A neutral Sc-site vacancy (VSc) in Sc$_{3}$Ni$_{20}$B$_{6}$ (Fm$\bar{3}$m, No. 225) (under Sc-rich growth conditions, 4a site at x = 0, y = 0, z = 0) was studied in r2SCAN, where its formation energy without structural relaxation equals 3.46 eV and its change in total magnetization equals 0.0 μ_B.
A Si-on-Mg antisite defect (SiMg) in Cu₂MgSiTe₄ (I4̄2m) was studied in r²SCAN+rVV10 with HSE06 band edges (remark: further charges may be stable), where its 300 K emission peak width (FWHM) for capture of a CBM electron by the +1 charge state equals 0.29 eV.
Within r2SCAN, a neutral Ge-site vacancy (VGe) in Mn$_{5}$Ge$_{2}$ (Ibam, No. 72) (Ge-rich) is found to have a formation energy without structural relaxation of 2.62 eV and a change in total magnetization of 1 μ_B.
the Cs$_{2}$ZnCl$_{4}$(100) surface (Pnma, No. 62) (Cl termination above Cs, from the bulk band edges) was studied in HSE06, where its valence band maximum below the vacuum level equals 7.09 eV.
NpGeBr$_{6}$ (C2/m, No. 12) was studied in r²SCAN+rVV10, where its E$_{vac}$ − E$_{CBM}$ (monolayer) equals 5.55 eV, its layer thickness z$_{max}$ − z$_{min}$ from atomic coordinates equals 3.78 Å, its strain ε of the layer when freed from the bulk equals 0.0 %, its repeat distance per layer in the bulk equals 5.79 Å and its shortest interatomic distance between layers equals 3.90 Å.
Within HSE06, an I-site vacancy (VI) in Na$_{2}$PbI$_{4}$ (Cmmm, No. 65) (Wyckoff position 4g (0.24, 0, 0)) (remark: further charges may be stable) is found to have a charge-state transition level (+/0) referenced to the VBM of 2.30 eV, a charge-state transition level (+/0) under the CBM of 1.27 eV, a charge-state transition level (0/-) referenced to the VBM of 2.53 eV and a charge-state transition level (0/-) under the CBM of 1.04 eV.
The (011) surface of RuP (Pnma) (ending in P over Ru) was studied in r2SCAN, where its direction-averaged surface stress (tensile positive) equals 0.0 N/m.
Within r2SCAN, the dilute limit of Mo doping in triclinic Mn$_{4}$Al$_{11}$ (remark: it replaces Mn) is found to have a solution energy E$_{sol}$ at solute saturation of 0.36 eV and a volume difference relative to the pure host of 9.8 Å³ per solute atom.